Simulation summary

1. Si(111), with one H on each top Si atom, reaction Si-H* + HfCl4 → Si-HfCl3* + HCl (ligand exchange on a hydrogen-ended surface), surface supercell of 1.15 nm²: ωB97M-V//r²SCAN+rVV10 (remark: not checked against measurements) ΔE_ads before reaction (negative if bound) -0.44 eV, E_rxn (separated products vs. separated reactants) 1.41 eV, reaction energy excluding product desorption (separated reactants to adsorbed products) 1.35 eV, E_des of the gaseous product 0.06 eV
2. bare (001) surface of monoclinic HfO2, etch step CF4(g) → CF3 (on 1 Hf and 1 O) + F (on 2 Hf) (CF4 breaking its C-F bond), cell area 1.06 nm²: ωB97M-V//r²SCAN+rVV10 (remark: not checked against measurements; the surface is metastable, as it has a lower form) adsorption energy of the reactant in the initial state, negative when bound -0.36 eV, reaction energy with the separated reactants as the zero of energy -3.05 eV
3. α-cristobalite SiO2(101) slab with 4.9 single Si–OH groups per square nanometer of surface, reaction O-AlMe2* + OH → O-AlMe(OH)* + Me (ligand's substitution by a radical; following O-H* + AlMe3 → O-AlMe2* + CH4; the grafted Al is bonded to one O and one OH of the surface), simulation cell of area 1.63 nm²: RPBE//r²SCAN+rVV10 (remark: not checked against measurements; an electron probably moves on adsorption; the surface has already gained unpaired spins) pre-reaction adsorption energy (negative = energetically favorable) -2.15 eV
4. OH/NH-terminated β-Si3N4(0001) (6.0 OH/nm², 6.0 NH/nm²), etch step (*N)SiF3 + HF(g) → *NH + SiF4(g) (HF breaking the last Si-N back bond; once the site has reacted with 2 HF), in-plane cell area of 1.50 nm²: HSE06-D3(BJ)//r²SCAN+rVV10 (remark: not checked against measurements; the reference surface relaxed to a lower form; the surface is metastable, as it has a lower form) energy of adsorption before reaction (negative = favourable) -0.61 eV, energy of reaction for infinitely separated reactants and products -0.67 eV, final-state energy relative to the separated reactants (products still adsorbed) -0.94 eV, desorption energy of the gas-phase product 0.26 eV
5. H-terminated Ge(110) (one H per surface Ge atom), etch step (*Ge)(*GeH)2GeH + NH3(g) → (*Ge)(*GeH)GeH(NH2) + *GeH2 (NH3 breaking the Ge-Ge chain bond), in-plane cell area of 1.36 nm²: HSE06-D3(BJ)//r²SCAN+rVV10 (remark: not checked against measurements) energy of adsorption before reaction (negative = favourable) -0.16 eV, product energy minus the sum of the isolated reactant energies 1.23 eV
6. m-ZrO2(-111) surface hydroxylated with 4.5 bridge-bonded OH per nm², reaction O-H* + SiH2(NEt2)2 → O-SiH2(NEt2)* + HNEt2 (first ligand exchange), surface supercell of 1.33 nm²: r²SCAN+rVV10 (remark: not checked against measurements) ΔE_ads before reaction (negative if bound) -1.87 eV, E_rxn (separated products vs. separated reactants) -0.56 eV, reaction energy from separated reactants to separated products, best site found -1.41 eV
7. clean Cu(110), etch step HCl(g) → Cl (on 2 Cu) + H (on 3 Cu) (HCl breaking its H-Cl bond), cell area 1.08 nm²: r²SCAN+rVV10 (remark: not checked against measurements) adsorption energy of the reactant in the initial state, negative when bound -0.42 eV, reaction energy with the separated reactants as the zero of energy -1.91 eV
8. Si0.5Ge0.5(100)-(2×1), with one H on each dimer atom, etch step H2O2(g) → H2O (near the surface, with no covalent bond to it) + O (on the site's own Ge and its neighbour Si), with the surface's Ge-Si (the named bond) parted (the first reaction of H2O2 near the Ge-Si dimer bond of (*Si)2(*SiH)GeH), at a site where one Si atom starts bonded to H at 1.49, Ge at 2.38, Ge at 2.39, Ge at 2.44 Å, 1.22 nm² cell: r²SCAN+rVV10 (remark: not checked against measurements; one random arrangement of the alloy) adsorption energy of the reactant in the initial state, negative when bound -0.26 eV, reaction energy with the separated reactants as the zero of energy -4.75 eV
9. Ru(0001), with a quarter layer of O in hcp hollows (2×2), etch step HF(g) → F (on 1 Ru) + H (on 1 O) (HF splitting its H-F bond, starting over Ru and O), cell area 1.01 nm²: rev-vdW-DF2//r²SCAN+rVV10 (remark: not checked against measurements) adsorption energy of the reactant in the initial state, negative when bound -0.39 eV, reaction energy with the separated reactants as the zero of energy -0.31 eV
10. clean (110) facet of rutile-structured SnO2, ligand transfer O* + SOCl2 → O-SOCl* + Cl*, which hands Cl to a top Sn atom (originally bonded to 5 O), cell area 1.29 nm²: r²SCAN+rVV10 (remark: not checked against measurements; sensitive to the slab's thickness) adsorption energy of the reactant in the initial state, negative when bound -1.03 eV, reaction energy with the separated reactants as the zero of energy -2.92 eV
11. stepped 4H-SiC(0001) surface with bilayer steps, H-terminated except at the reaction site, reaction SiHCl3(g) → SiHCl2* + Cl* (dissociative adsorption; SiHCl2 goes to the C atom and Cl to the Si atom) at an atom of a step's edge and a top atom bonded to it (bare C and bare Si), surface supercell of 2.62 nm²: ωB97M-V//r²SCAN+rVV10 (remark: not checked against measurements) ΔE_ads before reaction (negative if bound) -0.75 eV, reaction energy with the separated reactants as the zero of energy, to the product -2.84 eV
12. AlN(10-10) passivated with NH2 on Al and H on N, one on each top-layer atom, reaction N-H* + AlCl3 → N-AlCl2* + HCl (first ligand exchange), surface supercell of 0.93 nm²: r²SCAN+rVV10 (remark: not checked against measurements) ΔE_ads before reaction (negative if bound) -2.47 eV, E_rxn (separated products vs. separated reactants) -1.01 eV, reaction energy from separated reactants to separated products, best site found -1.55 eV, reaction energy excluding product desorption (separated reactants to adsorbed products) -2.24 eV, E_des of the gaseous product 1.23 eV
13. fluorinated wurtzite ZnO(10-10), with 11.9 F per nm², ligand transfer F* + Si(CH3)3(NMe2) → NMe2* + SiF(CH3)3, which hands NMe2 to a top Zn atom (originally bonded to 4 F and 1 O), 1.34 nm² cell: RPBE//r²SCAN+rVV10 (remark: not checked against measurements; the surface is metastable, as it has a lower form) adsorption energy of the reactant in the initial state, negative when bound -0.43 eV, reaction energy at infinite separation of both reactants and products -0.79 eV, overall reaction energy for the lowest-energy surface structure found, separated reactants to separated products -0.38 eV
14. Cl-covered Si0.75Ge0.25(001)-2×1, strained to the lattice of Si (−1.0%), reaction SiH4(g) + Cl* → H* + SiH3Cl(g) (exchange with a surface group; the two bonds swap partners) at a surface Si atom, 2.36 nm² cell: ωB97M-V//r²SCAN+rVV10 (remark: not checked against measurements; one random arrangement of the alloy) ΔE_ads before reaction (negative if bound) -0.15 eV, E_rxn (separated products vs. separated reactants) -0.02 eV, reaction energy excluding product desorption (separated reactants to adsorbed products) -0.13 eV
15. diamond (111) (H-terminated apart from the reacting site), reaction H(g) + Cl* → HCl(g) (abstraction by a radical) at a surface C atom, neighbouring C site occupied by H, cell area 0.88 nm²: ωB97M-V//r²SCAN+rVV10 with a CCSD(T) cluster correction (remark: not checked against measurements) ΔE_ads before reaction (negative if bound) 0.01 eV, E_rxn (separated products vs. separated reactants) -0.66 eV, reaction energy excluding product desorption (separated reactants to adsorbed products) -0.87 eV, E_des of the gaseous product 0.21 eV
16. bare bixbyite In2O3(111), reaction Hf(NMe2)4 → Hf(NMe2)3* + NMe2* (dissociative adsorption), surface supercell of 1.78 nm²: r²SCAN+rVV10 (remark: not checked against measurements) ΔE_ads before reaction (negative if bound) -3.36 eV